{"formula": "NdRu3B2", "sg": "P6/mmm", "xc": "r²SCAN", "electrons per atom (filled shells, Nd 5d)": 2.1, "band centre from the Fermi level (filled shells, Nd 5d) [eV]": -2.44, "electrons per atom (filled shells, Ru 4d)": 7.2, "band centre from the Fermi level (filled shells, Ru 4d) [eV]": -2.50, "electrons per atom (filled shells, B 2p)": 2.3, "band centre from the Fermi level (filled shells, B 2p) [eV]": -3.72}
{"formula": "Ga8Zn2Pt", "sg": "C2/m", "xc": "r²SCAN", "interband ε2 (3 eV)": 17, "interband ε2 (5 eV)": 4.8}